Q: What does DFT (PBEsol) give for Ta<sub>8</sub>Pt (I4/mmm, #139)?
A: The bulk modulus B is 222 GPa.